Computed values

- α-cristobalite SiO2(101) with 4.9 single silanols per nm², reaction O-Al(NMe2)2* + H2O → O-Al(NMe2)(OH)* + HNMe2 (co-reactant's ligand exchange; following O-H* + Al(NMe2)3 → O-Al(NMe2)2* + HNMe2; the grafted Al is bonded to one O and one OH of the surface), 1.63 nm² cell: r²SCAN+rVV10 (remark: not checked against measurements) E(separated products) − E(separated reactants) at the best site found -0.61 eV, net energy change for adsorption plus surface reaction, starting from separated reactants and excluding product desorption -1.81 eV
- fluorinated (-111) face of monoclinic-phase HfO2 carrying 18.3 fluorine atoms per square nanometer, surface O atom (bonded to 2 Hf; 3.5 Å below the adsorbate-free surface's top heavy atom) beside intact adsorbed AlMe2(OiPr), coverage 0.76 × 10¹⁴ cm⁻²: r²SCAN ΔSCF on r²SCAN+rVV10 geometries (remark: its lab check passed, but had no case like this; the surface is metastable, as it has a lower form; a bond of the surface opens) O 1s core-level binding energy (CLBE, from the surface's pre-adsorption vacuum level, aligned to one measured peak) 536.83 eV, ΔBE(O 1s) vs. the substrate peak -1.01 eV, O 1s CLS in the initial-state approximation, relative to the substrate peak -0.89 eV, final-state contribution to the O 1s core-level shift relative to the substrate peak -0.12 eV
- polar orthorhombic (Pca21) ZrO2 with La on 6.25% of the cation sites and compensating vacancies on 1.56% of the O sites, (001) film at +1% biaxial strain, one quasi-random Zr30La2O63 cell, uniform polarization reversal with oxygen crossing the cation planes, through Pbcm: r2SCAN meta-GGA (remark: the same calculation in r2SCAN+rVV10 missed its lab check; real films switch at far lower fields) intrinsic coercive field for forward switching, from the steepest slope of the energy path 14.8 MV/cm, intrinsic switching field from the maximum slope of the energy path, backward 14.6 MV/cm
- AlN(10-10) with all outermost Al and N atoms singly capped by F and H respectively, etch step *Al + *NH2 + HF(g) → *Al-F + NH3(g) (HF turning NH2 into NH3; once the site has reacted with 1 HF), simulation box with 0.93 nm² in-plane area: r²SCAN+rVV10 (remark: the saddle covers only a later part of the step; charges from the smooth valence density) transition-state Bader charge q of the reacting nitrogen atom -1.57 e, transition-state Bader charge q of the reacting fluorine atom -0.80 e, transition-state Bader charge q of the reacting hydrogen atom 0.67 e
- initially bare cubic TaN(100), then modified (added O: 5.2 per nm²), recoil ejection of N from the surface, single trajectory, N bonded to 3 Ta atoms of the slab and 0.81 Å lower than the highest atom, given 10.39 eV of kinetic energy along the outward normal, 0.77 nm² supercell, T = 0 K: r²SCAN molecular dynamics E_⊥(N) at t = 57.82 fs 0.86 eV, E_⊥(N) at t = 73.14 fs 0.75 eV
- loss of one H atom from adsorbed HCOOH to the Mo(110) surface, leaving HCOO* and H*, at an iodine precoverage of 5.3 atoms per nm², slab area 1.12 × 10⁻¹⁴ cm² per cell: harmonic transition-state theory on r²SCAN+rVV10//rev-vdW-DF2 (remark: the same calculation in rev-vdW-DF2 missed its lab check on clean surfaces' barriers; the layer rearranges into a higher form than its reference, and a lower one may exist) log10 k_fwd (s⁻¹) at 200 °C 11.3, log10 k_fwd (s⁻¹) at 300 °C 11.8, log10 k_fwd (s⁻¹) at 400 °C 12.2, log10(k_rev/s⁻¹) at 300 °C, per site at unit coverages 0.8
- reaction Rh(CH2CHCHCH2)(Cp)* + O* → Rh(Cp)* + CH2CHCH(CH2)O* on Rh(100): harmonic transition-state theory on optB88-vdW//rev-vdW-DF2 (remark: the same calculation in rev-vdW-DF2 missed its lab check on barriers; the saddle is only one stage's, and another may be higher; a lower path, on which other bonds change too, may exist; DFT didn't follow the whole path) log10(k_rev/s⁻¹) at 300 °C, per site at unit coverages -6.8
- α-Si3N4 [P31c], Ge on Si's site, on the 6c site with 4 N neighbours at a mean 1.74 Å, with the pure elements as reservoirs: HSE06 hybrid DFT (remark: not checked against measurements) formation energy E_f of the defect with charge -4 for a Fermi level at the top of the valence band 24.48 eV